DFT results

Within PBEsol, TiNb2Co4Ag (C2/m) is found to have an average distance between Nb and its 8 nearest neighbours of 2.599 Å.